compound & system & functional & remark & result \\
\hline
amorphous InGaZnO$_4$ & Zn atom (bonded to 4 O; 2.89 Å from the defect) at an O vacancy (charge 0; the missing O was bonded to 2 In and 1 Zn; nearest metals In at 1.8 Å, In at 1.8 Å, Zn at 2.9 Å, Zn at 3.4 Å and Ga at 3.6 Å) & r²SCAN & such values missed their lab check; a learned potential made the glass & ⁶⁷Zn NMR quadrupolar coupling parameter C_Q -18.3 MHz; quadrupole asymmetry parameter η 0.42 \\
amorphous In-Zn-O with In:Zn = 1:1 & Zn atom (bonded to 5 O at 2.02 to 2.10 Å), pristine structure from quench run 1 & LAK on r²SCAN geometries & such values missed their lab check; a learned potential made the glass & ⁶⁷Zn NMR quadrupolar coupling parameter C_Q 13.0 MHz \\
amorphous mixed oxide of indium, gallium and zinc in the atomic proportions 10:1:1 & Zn atom (bonded to 4 O and 1 H; to 5 O without the defect; 1.87 Å from the defect) at an O vacancy holding one H (charge -1; as H on metal; the missing O was bonded to 3 In and 1 Zn; nearest metals In at 1.7 Å, In at 2.0 Å, In at 2.3 Å, In at 3.5 Å and In at 3.9 Å) & HSE06 on r²SCAN geometries & such values missed their lab check; a learned potential made the glass; it may ionize in a larger cell; metals trap two of the electrons, and in HSE06 such forms are almost never as stable as charge +1 & ⁶⁷Zn NMR quadrupolar coupling parameter C_Q 12.5 MHz \\
amorphous In-Zn oxide (In:Zn = 1:3) & Zn atom (bonded to 4 O; 2.72 Å from the defect) at an O vacancy (charge 0; the missing O was bonded to 2 In and 2 Zn; nearest metals Zn at 1.6 Å, In at 2.0 Å, Zn at 2.2 Å, In at 2.6 Å and Zn at 2.7 Å) & LAK on r²SCAN geometries & such values missed their lab check; a learned potential made the glass; it may ionize in a larger cell & ⁶⁷Zn NMR quadrupolar coupling parameter C_Q -22.6 MHz \\
amorphous In-Zn-O with In:Zn = 1:2 & Zn atom (bonded to 4 O; 2.98 Å from the defect) (the lower in coupling of 2 such) at an O vacancy (charge 0; the missing O was bonded to 2 In and 2 Zn; nearest metals In at 1.5 Å, Zn at 1.9 Å, In at 2.6 Å, Zn at 3.0 Å and Zn at 3.0 Å) & HSE06 on r²SCAN geometries & such values missed their lab check; a learned potential made the glass & ⁶⁷Zn NMR quadrupolar coupling parameter C_Q 17.2 MHz \\
amorphous In-Zn-O with In:Zn = 5:1 & Zn atom (bonded to 4 O; 2.25 Å from the defect) at interstitial H (charge +1; as a hydroxyl; nearest metals Zn at 2.2 Å, In at 2.5 Å, In at 2.5 Å, Zn at 2.7 Å and In at 2.8 Å) & LAK on r²SCAN geometries & such values missed their lab check; a learned potential made the glass; the sign means little, as η is near 1 & ⁶⁷Zn NMR quadrupolar coupling parameter C_Q -20.2 MHz \\
amorphous In-Zn-O with In:Zn = 1:5 & Zn atom (bonded to 4 O; 3.95 Å from the defect) at interstitial H (charge -1; as H on metal; nearest metals Zn at 1.7 Å, Zn at 1.9 Å, In at 2.5 Å, Zn at 2.6 Å and Zn at 2.7 Å) & HSE06 on r²SCAN geometries & such values missed their lab check; a learned potential made the glass; usually not the lowest form at this charge; the sign means little, as η is near 1 & ⁶⁷Zn NMR quadrupolar coupling parameter C_Q 28.6 MHz \\
amorphous mixed oxide of indium, gallium and zinc in the atomic proportions 3:1:2 & Zn atom (bonded to 4 O; 3.66 Å from the defect) at interstitial H (charge -1; as H on metal; nearest metals In at 1.7 Å, In at 3.1 Å, In at 3.3 Å, Ga at 3.6 Å and Zn at 3.7 Å) & LAK on r²SCAN geometries & such values missed their lab check; a learned potential made the glass; usually not the lowest form at this charge & ⁶⁷Zn NMR quadrupolar coupling parameter C_Q 28.2 MHz \\
amorphous mixed oxide of indium, gallium and zinc in the atomic proportions 1:2:1 & Zn atom (bonded to 4 O at 1.91 to 2.26 Å), pristine structure from quench run 1 & HSE06 on r²SCAN geometries & such values missed their lab check; a learned potential made the glass & ⁶⁷Zn NMR quadrupolar coupling parameter C_Q 34.8 MHz \\
amorphous mixed oxide of indium, gallium and zinc in the atomic proportions 2:1:1 & Zn atom (bonded to 4 O; 3.66 Å from the defect) at an O vacancy (charge +2; the missing O was bonded to 1 In, 1 Ga and 2 Zn; nearest metals Zn at 1.9 Å, Ga at 2.0 Å, In at 2.0 Å, Zn at 2.7 Å and Zn at 3.7 Å) & HSE06 on r²SCAN geometries & such values missed their lab check; a learned potential made the glass; includes a lasting rearrangement of the glass & ⁶⁷Zn NMR quadrupolar coupling parameter C_Q 32.2 MHz \\
amorphous mixed oxide of indium, gallium and zinc in the atomic proportions 1:3:2 & Zn atom (bonded to 4 O; 2.66 Å from the defect) at interstitial H (charge +1; as a hydroxyl; nearest metals Ga at 2.3 Å, Zn at 2.7 Å, In at 2.7 Å, Ga at 2.9 Å and In at 2.9 Å) & r²SCAN & such values missed their lab check; a learned potential made the glass & ⁶⁷Zn NMR quadrupolar coupling parameter C_Q -20.3 MHz; quadrupole asymmetry parameter η 0.16 \\
amorphous mixed oxide of indium, gallium and zinc in the atomic proportions 1:1:4 & Zn atom (bonded to 4 O at 1.95 to 2.04 Å), pristine structure from quench run 3 & r²SCAN & such values missed their lab check; a learned potential made the glass & ⁶⁷Zn NMR quadrupolar coupling parameter C_Q -17.1 MHz; quadrupole asymmetry parameter η 0.55 \\
amorphous mixed oxide of indium, gallium and zinc in the atomic proportions 1:3:6 & Zn atom (bonded to 5 O; to 4 O without the defect; 3.76 Å from the defect) at interstitial H (charge -1; as H on metal; nearest metals Ga at 1.6 Å, Zn at 1.9 Å, Zn at 2.6 Å, Ga at 2.7 Å and Ga at 3.1 Å) & r²SCAN & such values missed their lab check; a learned potential made the glass; usually not the lowest form at this charge & ⁶⁷Zn NMR quadrupolar coupling parameter C_Q 23.5 MHz; quadrupole asymmetry parameter η 0.61 \\
amorphous mixed oxide of indium, gallium and zinc in the atomic proportions 5:1:3 & Zn atom (bonded to 4 O at 1.86 to 2.10 Å), pristine structure from quench run 4 & r²SCAN with semicore states & such values missed their lab check; a learned potential made the glass & ⁶⁷Zn NMR quadrupolar coupling parameter C_Q -28.5 MHz \\
amorphous Ga-Zn-O with Ga:Zn = 2:1 & Zn atom (bonded to 5 O at 1.99 to 2.17 Å), pristine structure from quench run 2 & r²SCAN with semicore states & such values missed their lab check; a learned potential made the glass; the sign means little, as η is near 1 & ⁶⁷Zn NMR quadrupolar coupling parameter C_Q -15.6 MHz \\
amorphous Ga-Zn-O with Ga:Zn = 1:5 & Zn atom (bonded to 4 O; 2.66 Å from the defect) at interstitial H (charge -1; as a hydroxyl; nearest metals Zn at 2.2 Å, Ga at 2.3 Å, Zn at 2.5 Å, Zn at 2.6 Å and Zn at 2.7 Å) & LAK on r²SCAN geometries & such values missed their lab check; a learned potential made the glass; metals trap two of the electrons, and in HSE06 such forms are almost never as stable as charge +1; includes a lasting rearrangement of the glass & ⁶⁷Zn NMR quadrupolar coupling parameter C_Q -23.2 MHz \\
amorphous mixed oxide of indium, gallium and zinc in the atomic proportions 1:1:2 & Zn atom (bonded to 4 O; 3.80 Å from the defect) at an O vacancy (charge +2; the missing O was bonded to 1 In and 3 Zn; nearest metals In at 2.1 Å, Zn at 2.3 Å, Zn at 2.5 Å, Zn at 2.8 Å and Ga at 3.4 Å) & HSE06 on r²SCAN geometries & such values missed their lab check; a learned potential made the glass & ⁶⁷Zn NMR quadrupolar coupling parameter C_Q 21.1 MHz \\
amorphous mixed oxide of indium, gallium and zinc in the atomic proportions 2:1:3 & Zn atom (bonded to 4 O; to 5 O without the defect; 2.37 Å from the defect) at an O vacancy holding two H (charge 0; as two H on metals; the missing O was bonded to 1 In and 2 Zn; nearest metals Zn at 2.2 Å, In at 2.2 Å, Zn at 2.4 Å, In at 2.9 Å and Zn at 3.2 Å) & HSE06 on r²SCAN geometries & such values missed their lab check; a learned potential made the glass & ⁶⁷Zn NMR quadrupolar coupling parameter C_Q 56.1 MHz \\
amorphous mixed oxide of indium, gallium and zinc in the atomic proportions 2:1:2 & Zn atom (bonded to 4 O; 2.31 Å from the defect) at interstitial H (charge -1; as a hydroxyl; nearest metals Zn at 2.3 Å, Zn at 2.4 Å, In at 2.5 Å, In at 2.7 Å and In at 3.3 Å) & LAK on r²SCAN geometries & such values missed their lab check; a learned potential made the glass; metals trap two of the electrons, and in HSE06 such forms are almost never as stable as charge +1; includes a lasting rearrangement of the glass; the sign means little, as η is near 1 & ⁶⁷Zn NMR quadrupolar coupling parameter C_Q 21.4 MHz \\
amorphous mixed oxide of indium, gallium and zinc in the atomic proportions 5:1:6 & Zn atom (bonded to 3 O; to 4 O without the defect; 3.24 Å from the defect) at interstitial H (charge -1; as a hydroxyl; nearest metals Zn at 2.3 Å, Zn at 2.4 Å, In at 2.7 Å, In at 2.7 Å and In at 3.1 Å) & HSE06 on r²SCAN geometries & such values missed their lab check; a learned potential made the glass; metals trap two of the electrons, and in HSE06 such forms are almost never as stable as charge +1; includes a lasting rearrangement of the glass & ⁶⁷Zn NMR quadrupolar coupling parameter C_Q 19.4 MHz \\